DFT results

According to DFT-PBE, 2H-SiC [P63mc] (initially wurtzite) has an E_f of -0.23 eV atom⁻¹. Experiment gives SiC (phase not stated) a formation enthalpy of -65.3 kJ/mol, or -0.338 eV/atom (298 K).
According to DFT-r2SCAN, HfPbBa2O6 [Fm-3m] (constrained to the Ba2PbTiO6 lattice) has a calculated lowest direct band-gap energy E_dir of 3.527 eV.